DFT results

Compound	Space group	Functional	Remark	Heat of formation [eV atom⁻¹]
TaP2	C2/m	DFT-PBE	doubtful: it includes the strain energy of another functional's geometry	-0.69
AlCr2VO6	R3, No. 146	r2SCAN+rVV10	not the ground state; doubtful: it includes the strain energy of another functional's geometry	-2.72